Simulation summary

Formula & System & Theory & Remark & Relative electronic energy of TS2 (Si–Si scission, separated reactants = 0) [kJ/mol] \\
\hline
aqueous cleavage of the Si-Si bond of Si(OH)-Si at a corner of a ten-atom cage cut from silicon and capped with H, as on a (111) face (a cluster model of silicon) by water (helped by H3PO4) & extra explicit waters: 3, etchant: 1 M, mechanism: associative & ωB97M-V/SMD//B3LYP-D4 & this method missed its lab check; no saddle was found, so a constrained structure stands in for it & 56.4 \\